First-principles data

| Compound | Space group | System | Functional | Remark | Result |
|---|---|---|---|---|---|
| Ir₃ZrB₄ | P6₃/m, hexagonal | (0001) facet, outermost layer a half layer of B, subsurface ZrIr₃B₃ | r²SCAN | - | outer atoms move out from slab middle (B) -0.45 Å |
| In3AsSe2S | Pmn21 | (110) surface, ending in S over InSe | r²SCAN+rVV10 | - | tensile surface stress averaged over directions 0.0 N/m |
| Bi₄Cu₃La₃ | I4̄3d, cubic | magnesium atom occupying a copper lattice site | HSE06 | - | transition level above valence band (+1/0) 0.54 eV; transition level below conduction band (+1/0) 0.00 eV |
| hexagonal Rb3Sb | P63/mmc | Sb vacancy | DD-RSH-CAM | further charges may be stable | transition level above valence band (+2/+1) 0.36 eV; transition level below conduction band (+2/+1) 0.66 eV; transition level above valence band (+1/0) 0.99 eV; transition level below conduction band (+1/0) 0.02 eV |
| AlInS₃ | Cmc2₁, orthorhombic | (0 1 0) facet, outermost layer S, subsurface S and Al, from the bulk band edges | r²SCAN+rVV10 | - | ionization potential 7.09 eV |
| B4 ZnO | - | oxygen vacancy paired with a silver atom occupying a zinc lattice site | HSE06 | - | transition level above valence band (+2/+1) 0.24 eV; transition level below conduction band (+2/+1) 2.29 eV; transition level above valence band (+1/-1) 1.64 eV; transition level below conduction band (+1/-1) 0.89 eV |
| C₁₂H₁₀Mn₂N₄O₁₀ | P2₁/c, monoclinic | - | HSE06 | - | theoretical layer band gap 3.22 eV |
| P-phase MoCu₂S₄ | - | tantalum atom occupying a molybdenum lattice site | r²SCAN+rVV10 with HSE06 band edges | - | unpaired electrons (charge 0) 1; unpaired electrons (charge -1) 0.00 |